| compound | symmetry | case | theory | calculated energy gap [eV] |
|---|---|---|---|---|
| Ta2SiC | Immm | - | OFR2 | 0.00 |
| Sr2CaO3 | P-3m1 | (0001) in-plane biaxial strain of +1% | QSGW | 6.70 |
| CuHg2GaSe2S2 | P1 | - | HISS | 1.25 |
| SrMg2InGa | Fmm2 | - | DFT-HSE06 | 0.00 |